{"formula": "rhombohedral Pb₂Zn₃Se₃Te₂", "sg": "R3m", "case": "at 1 GPa", "xc": "r2SCAN meta-GGA", "calculated smallest direct gap [eV]": 1.302}